Computed values

SrMg6AlIn [P4mm] by AM05 (remark: doubtful: it includes the strain energy of another functional's geometry) → mixing energy relative to SrMg6Al2 and SrMg6In2 in the P4/mmm structure -0.612 meV atom⁻¹